Q: What does HSE06 give for a Cr_Si center in C54 titanium disilicide (space group #70) (1 out of 24)?
A: The substitutional energy is 2.74 eV.